{"formula": "LaH2F", "sg": "P63mc", "xc": "r²SCAN+D3(BJ)-ATM+SOC", "remark": "doubtful: it includes the strain energy of another functional's geometry", "energy of mixing ΔE_mix (reference states: LaF3 and LaH3, both in space group P63/mmc) [meV per atom]": 30.67}